When the reaction O-H* + MoO2Cl2 → O-MoO2Cl* + HCl at a full inhibitor layer of bis(dimethylamino)dimethylsilane (bound by SiMe2(NMe2)2 + H* → SiC4H12N* + C2H7N; 2.1 per nm²) on amorphous SiO2 with 4.1 OH per nm² (1.45 nm² cell) is calculated with HSE06-D3(BJ)//r2SCAN+rVV10 (remark: not checked against measurements; one patch of a glass that a learned potential made; the slab has a lower form), the transition-state energy relative to the separated reactants is 0.05 eV, the transition-state energy relative to the adsorbed state is 0.89 eV, the final-state energy with products adsorbed, relative to reactants at infinite separation is -0.19 eV and the ΔE_r for non-interacting reactants going to non-interacting products is 0.01 eV.

When the reaction [C4H10O3P]H* + HfCl4 → [C4H10O3P]HfCl3* + HCl at a full inhibitor layer of butylphosphonic acid (bound by BuPO3H2 → PC4H10O3* + ½ H2; 5.7 per nm²) on Ru (0001), bare (supercell area of 1.57 nm²) is calculated with rev-vdW-DF2//r2SCAN+rVV10 (remark: not checked against measurements; a higher saddle may lie on the way; an unconfirmed saddle; the reference layer relaxed to a lower form), the transition-state energy relative to the separated reactants is 0.91 eV and the transition-state energy relative to the adsorbed state is 1.30 eV.